NO* → N* + O* on the Si-terminated HfSi(210) surface (b < c < a setting)
functional: rev-vdW-DF2
N-O distance in the transition state (breaking bond): 1.89 Å
magnitude of the transition state's imaginary frequency (rigid slab): 476 cm-1
net Bader charge on the adsorbate in the transition state: -2.16 e
zero-point correction to the forward barrier: -0.05 eV